{"compound": "(001) MnScGe surface", "space_group": "I4/mmm", "system": "6.7-Å-thick slab", "method": "mBEEF", "remark": "doubtful: it includes the strain energy of another functional's geometry", "surface formation energy [J/m²]": 0.91}
{"compound": "In3Rh2La2", "space_group": "C2/m", "system": "substitutional Ga on the In site (next to 2 In, 6 La and 4 Rh), x_Ga = 8.33%", "method": "r2SCAN+SOC", "density of states within about 0.4 eV of the Fermi energy [states/eV per atom]": 0.605}
{"compound": "IrLa6P2Se3", "space_group": "P-1", "system": "neutral H in an interstitial position, 36-site supercell, all Δμ = 0 relative to the elemental phases", "method": "PBEsol", "formation enthalpy [eV]": -0.47}
{"compound": "MgScHf", "system": "(100) film, about 8 Å thick, with In for the outermost Mg", "method": "PBEsol", "nearest-neighbor distance averaged over all atoms [Å]": 2.994, "thickness between the outermost atoms [Å]": 6.456, "substituent–host nearest-neighbor distance in the film [Å]": 3.052}
{"compound": "Gd3Cu3Sb4", "space_group": "I-43d", "method": "PBEsol", "calculated electronic gap between occupied and empty levels [eV]": 0.181}
{"compound": "MnAl (manganese aluminum)", "space_group": "Pm-3m", "lab value": "MnAl (τ, P4/mmm): ordered moment = 1.94 μB (for Mn)", "method": "HSE06", "density of states within about 0.4 eV of the Fermi energy [states/eV per atom]": 0.322, "degree of spin polarisation around EF [%]": -46.73, "maximum atom-resolved spin moment [μB]": 3.732}
{"compound": "Pd8Cr", "space_group": "I4/mmm", "method": "r²SCAN", "remark": "not the ground state", "density of states within about 0.2 eV of the Fermi energy [states/eV per atom]": 1.468, "degree of spin polarisation around EF [%]": 45.70, "maximum atom-resolved spin moment [μB]": 3.326}
{"compound": "CuIr", "space_group": "P4/nmm", "method": "PBEsol", "elastic stiffness constant C13 [GPa]": 199.7, "elastic stiffness constant C33 [GPa]": 263.8, "elastic stiffness constant C44 [GPa]": 150.9, "νH": 0.295, "longitudinal sound speed in the polycrystalline material [km/s]": 4.926, "transverse wave speed cT in a polycrystalline solid [km/s]": 2.656}